Computed values

CuAu-I InAlAs₂, silicon on the arsenic site, 25% Si substitution | PBE | unit cell dimension c 6.166 Å | average nearest-neighbor distance at the 4-coordinate dopant site 2.557 Å | ΔV/V (per-atom volumes) -0.437 %
Sr₂HfO₄ (strontium hafnium oxide) in Pbam, (010) slab, slab thickness = 15.5 Å | PBE | calculated lowest direct band-gap energy E_dir 2.887 eV
SrCu₂Sb₂ (strontium copper antimonide) in P4/nmm, (100) slab, slab thickness = 6.8 Å | r2SCAN | surface energy σ 0.64 J/m²
WSeTe in P3m1 | rev-vdW-DF2 | calculated width of the largest electronic gap close to E_F 0.398 eV | calculated ε(lowest unoccupied) − ε(highest occupied) 0.398 eV
L12 Ni₃Pt, (111) slab, slab thickness = 6.3 Å | WC | density of states within about 0.2 eV of the Fermi energy 1.873 states/eV per atom | spin polarisation in the vicinity of the Fermi level -73.87 % | largest atomic spin magnetic moment 0.836 μB
Ti₂NbAl₃ intermetallic in P3̄m1, germanium on the aluminum site (11-fold site), substituted fraction x = 1/18 | PBEsol | energy of substitution -0.43 eV
MgZnO2 in R3m, neutral O vacancy (next to 3 Mg and 1 Zn), 28-atom cell, from the pure elements | MACE-MPA-0 (machine-learned potential) | defect formation enthalpy ΔH_f 5.89 eV
Zn₄Ge₂SnSiN₈ in P1 | MACE-MPA-0 (machine-learned potential) | mean atomic volume 12.0 Å³/atom
SrPd₂Ge₂ (strontium palladium germanide) in I4/mmm, neutral palladium vacancy, 25 atoms per supercell | PBE | average outward breathing displacement of the defect's nearest neighbours -0.097 Å | displacement d_max of the most displaced host atom 0.124 Å
hexagonal WC | r2SCAN | a-axis length 2.912 Å | unit cell dimension c 2.836 Å; vs experiment: a = 2.906, c = 2.839 Å (δ-WC, hexagonal, 298 K)
hexagonal Na3Sb in P63/mmc | PBE | calculated VBM–CBM gap 0.50 eV; vs experiment: band gap 1.1 eV (hexagonal, Na3As type, n-type)
MnFeB₈ (manganese iron boride) in P2/m, (110) slab, slab thickness = 5.0 Å | r2SCAN | net magnetic moment μ 0.08 Bohr magnetons per atom
PtNiGeSi in P21/m, (010) surface, 3.6 Å film | PBE | surface energy σ 1.00 J/m²
Ni₃Cu₂ intermetallic in I4/mmm | PBEsol | net magnetic moment μ 0.21 Bohr magnetons per atom
In2Ga2AlP5 in Cm, neutral In-on-Ga antisite (site 1 of 2), 30-atom cell | HSE06@PBE | calculated width of the largest electronic gap close to E_F 1.822 eV | calculated ε(lowest unoccupied) − ε(highest occupied) 1.822 eV
LiGeSi in R3m, (11-20) surface, 11.6 Å film | r²SCAN+D3(BJ)-ATM | work function 4.37 eV